Calculated properties

crystal; symmetry; theory; result
CsScCdBr6; P312; LDA; "shear modulus (VRH average) 5.22 GPa; Hill-averaged Young's modulus 14.24 GPa; stiffness matrix element C11 29.52 GPa; stiffness matrix element C12 15.82 GPa; stiffness matrix element C13 14.97 GPa"
Co3Rh; Pm-3m; PET-OMat-S (machine-learned potential); "shear modulus (VRH average) 86.51 GPa; Hill-averaged Young's modulus 208.9 GPa; stiffness matrix element C11 182.1 GPa; stiffness matrix element C12 87.67 GPa; stiffness matrix element C44 129.7 GPa; Poisson's ratio (Voigt–Reuss–Hill average) 0.208"
CsAg2RhCl6; R-3; MACE-MPA-0 (machine-learned potential); "shear modulus (VRH average) 5.98 GPa; Hill-averaged Young's modulus 16.01 GPa; stiffness matrix element C11 33.00 GPa; stiffness matrix element C12 18.60 GPa; stiffness matrix element C13 8.89 GPa; stiffness matrix element C33 19.86 GPa"
FeCd3Se4; P-42m; MACE-MPA-0 (machine-learned potential); "shear modulus (VRH average) 10.46 GPa; Hill-averaged Young's modulus 28.96 GPa; max. Γ phonon freq. (computed cell) 187.3 cm^-1; Poisson's ratio (Voigt–Reuss–Hill average) 0.384; polycrystalline longitudinal sound velocity 3.262 km/s; aggregate shear-wave velocity V_S 1.417 km/s"
HfAgNiCu; Pmmm; PET-OMat-S (machine-learned potential); "shear modulus (VRH average) 29.83 GPa; Hill-averaged Young's modulus 83.04 GPa; Poisson's ratio (Voigt–Reuss–Hill average) 0.392; polycrystalline longitudinal sound velocity 3.901 km/s; aggregate shear-wave velocity V_S 1.643 km/s; Debye temperature from elastic constants 222.6 K"
Na2YSbTe4; P2/m; PET-OMat-S (machine-learned potential); "shear modulus (VRH average) 16.05 GPa; Hill-averaged Young's modulus 40.41 GPa; Poisson's ratio (Voigt–Reuss–Hill average) 0.259; polycrystalline longitudinal sound velocity 3.165 km/s; aggregate shear-wave velocity V_S 1.806 km/s; Debye temperature from elastic constants 187.5 K"
BaSr3AsGe3; Pmm2; PET-MAD-S 1.6 (machine-learned potential); "shear modulus (VRH average) 24.67 GPa; Hill-averaged Young's modulus 61.17 GPa; Poisson's ratio (Voigt–Reuss–Hill average) 0.240; polycrystalline longitudinal sound velocity 3.866 km/s; aggregate shear-wave velocity V_S 2.262 km/s; Debye temperature from elastic constants 240.8 K"
RuAsSe; P21/c; PET-OMAD-S (machine-learned potential); "shear modulus (VRH average) 91.13 GPa; Hill-averaged Young's modulus 225.4 GPa; Poisson's ratio (Voigt–Reuss–Hill average) 0.237; polycrystalline longitudinal sound velocity 5.694 km/s; aggregate shear-wave velocity V_S 3.343 km/s; Debye temperature from elastic constants 426.5 K"